Calculated properties

## N₄NbTiW₂ (space group Amm2)
r2SCAN+SOC results
density of states within about 0.2 eV of the Fermi level: 0.252 states/eV per atom